Crystal & Symmetry & Case & Method & Remark & Result \\
\hline
gamma′-TaCo3 & - & arsenic on the tantalum site (AsTa), 1 in 8 & rVV10 & - & substitution energy 1.67 eV \\
Sr-Pt-Ga compound SrPt6Ga4 & No. 187 & neutral carbon interstitial (C_i), 33-atom cell, from the pure elements & optPBE-vdW & doubtful: it includes the strain energy of another functional's geometry & formation energy 3.57 eV \\